Compound, Symmetry, System, Theory, Remark, Result
Co2Ni2Cu, #166, -3% biaxial strain in the (0001) plane, PET-OMat-S (machine-learned potential), -, E_strained − E_unstrained 28.42 meV atom⁻¹; mean in-plane normal stress in the tension-positive convention -14.74 GPa
Mo4S3Se5, #156, -1.6% biaxial strain in the (0001) plane, GFN1-xTB (tight binding), doubtful: it relaxed to a cell whose proportions differ from the given one's by over 8%, E_strained − E_unstrained 5.248 meV atom⁻¹; mean in-plane normal stress in the tension-positive convention -2.782 GPa
Cs2Sn4Cl5Br5, #8, +2.4% uniaxial strain along [100], DFT-PBE, -, E_strained − E_unstrained 0.382 meV atom⁻¹; axial stress under uniaxial loading (tensile positive) 0.249 GPa
In2SeS, P-6m2, "+3% biaxial strain in the (0001) plane, other dimensions held", PET-MAD-S 1.6+D3(BJ) (machine-learned potential), -, E_strained − E_unstrained 14.30 meV atom⁻¹; mean in-plane normal stress in the tension-positive convention 2.554 GPa
gallium monotelluride (GaTe), -, "nanosheet, +3% biaxial strain in its plane", DFT (LDA), -, "E_strained − E_unstrained 14.52 meV atom⁻¹; average in-plane stress σ_2D (+ tensile, − compressive) 2.123 N/m"
Ta3VO10, Pm, "+3% biaxial strain in the (001) plane, other dimensions held", PET-MAD-S 1.6 (machine-learned potential), -, E_strained − E_unstrained 24.00 meV atom⁻¹; mean in-plane normal stress in the tension-positive convention 8.624 GPa
NaHZnP2O7, #2, +3% uniaxial strain along [100], SevenNet-l3i5 (machine-learned potential), -, E_strained − E_unstrained 1.550 meV atom⁻¹; axial stress under uniaxial loading (tensile positive) 1.253 GPa
HfNb2TiO8, #35, -1.5% uniaxial strain along [001], MACE-MPA-0 (machine-learned potential), -, E_strained − E_unstrained 1.748 meV atom⁻¹; axial stress under uniaxial loading (tensile positive) -3.064 GPa